Computed values

At the HSE06 on r2SCAN geometries level, an O atom (bonded to 3 In and 1 Zn; to 2 In and 1 Zn without the defect; 2.98 Å from the defect) at interstitial H (charge +1; as a hydroxyl; nearest metals In at 2.6 Å, In at 2.6 Å, In at 2.7 Å, In at 2.8 Å and In at 2.8 Å) in amorphous indium zinc oxide with an atomic In:Zn ratio of 1:1 (remark: such values missed their lab check; a learned potential made the glass; includes a lasting rearrangement of the glass) shows a ¹⁷O quadrupole coupling C_Q (eQV_zz/h) of 2.00 MHz.

At the DFT (r2SCAN) level, an O atom (bonded to 4 In; 3.05 Å from the defect) at interstitial H (charge -1; as a hydroxyl; nearest metals In at 2.6 Å, In at 2.8 Å, In at 2.8 Å, In at 2.9 Å and Ga at 3.0 Å) in amorphous indium gallium oxide with an atomic In:Ga ratio of 3:1 (remark: such values missed their lab check; a learned potential made the glass; the structure isn't a minimum in HSE06; it may ionize in a larger cell; metals trap two of the electrons, and in HSE06 such forms are almost never as stable as charge +1; includes a lasting rearrangement of the glass) shows a ¹⁷O quadrupole coupling C_Q (eQV_zz/h) of 3.05 MHz and a ηQ of 0.77.

At the LAK on r2SCAN geometries level, an O atom (bonded to 3 In; 3.79 Å from the defect) at interstitial H (charge -1; as a hydroxyl; nearest metals Zn at 2.5 Å, Zn at 2.6 Å, Zn at 2.6 Å, In at 2.9 Å and In at 2.9 Å) in amorphous In-Ga-Zn-O (In:Ga:Zn = 5:1:3) (remark: such values missed their lab check; a learned potential made the glass; metals trap two of the electrons, and in HSE06 such forms are almost never as stable as charge +1; includes a lasting rearrangement of the glass) shows a ¹⁷O quadrupole coupling C_Q (eQV_zz/h) of 5.62 MHz.

At the LAK on r2SCAN geometries level, an O atom (bonded to 4 In; 3.52 Å from the defect) at interstitial H (charge -1; as a hydroxyl; nearest metals In at 2.3 Å, Zn at 2.3 Å, In at 2.4 Å, In at 2.5 Å and In at 2.9 Å) in amorphous In-Zn oxide (In:Zn = 2:1) (remark: such values missed their lab check; a learned potential made the glass; it may ionize in a larger cell; metals trap two of the electrons, and in HSE06 such forms are almost never as stable as charge +1; includes a lasting rearrangement of the glass) shows a ¹⁷O quadrupole coupling C_Q (eQV_zz/h) of -3.04 MHz.

According to LAK on r2SCAN geometries, an O atom (bonded to 3 In and 2 Zn at 2.05 to 2.33 Å) in amorphous indium zinc oxide with an atomic In:Zn ratio of 1:2 (defect-free, quenched sample 1) (remark: such values missed their lab check; a learned potential made the glass) has a ¹⁷O quadrupole coupling C_Q (eQV_zz/h) of -2.35 MHz.

According to HSE06 on r2SCAN geometries, an O atom (bonded to 2 In and 1 Ga; 3.78 Å from the defect) at an O vacancy holding one H (charge +1; as H on metal; the missing O was bonded to 2 In and 1 Ga; nearest metals Ga at 1.9 Å, In at 2.1 Å, In at 2.5 Å, Ga at 3.5 Å and In at 3.5 Å) in amorphous InGaZnO4 (cooled at 270 K/ps) (remark: such values missed their lab check; a learned potential made the glass; the sign means little, as η is near 1) has a ¹⁷O quadrupole coupling C_Q (eQV_zz/h) of 4.82 MHz.

At the DFT (r2SCAN) level, an O atom (bonded to 3 In and 1 Zn at 1.97 to 2.37 Å) in amorphous In-Ga-Zn-O (In:Ga:Zn = 2:1:1) (defect-free, quenched sample 3) (remark: such values missed their lab check; a learned potential made the glass) shows a ¹⁷O quadrupole coupling C_Q (eQV_zz/h) of 2.43 MHz and a ηQ of 0.75.

According to LAK on r2SCAN geometries, an O atom (bonded to 2 In and 2 Zn at 2.00 to 2.16 Å) in amorphous In-Ga-Zn-O (In:Ga:Zn = 3:1:2) (defect-free, quenched sample 1) (remark: such values missed their lab check; a learned potential made the glass) has a ¹⁷O quadrupole coupling C_Q (eQV_zz/h) of -1.03 MHz.